First-principles data

amorphous In-Ga-Zn oxide (In:Ga:Zn = 2:1:2), Ga atom (bonded to 4 O; to 5 O without the defect; 2.54 Å from the defect) at an O vacancy holding one H (charge -1; as H on metal; the missing O was bonded to 2 In, 1 Ga and 1 Zn; nearest metals Zn at 1.9 Å, In at 2.0 Å, In at 2.5 Å, Ga at 2.6 Å and Zn at 3.2 Å) by HSE06 on r2SCAN geometries (remark: such values missed their lab check; a learned potential made the glass; metals trap two of the electrons, and in HSE06 such forms are almost never as stable as charge +1) -> ⁷¹Ga QCC (C_Q) -23.5 MHz
an adlayer of atomic Si on Si-terminated TaSi2(10-12), 1.53 nm² cell by r2SCAN+rVV10//rev-vdW-DF2 (remark: not checked against measurements; the surface itself rearranges) -> integral formation energy per adsorbate at 11.8 nm⁻², SiH4(g)/H2(g) references -0.11 eV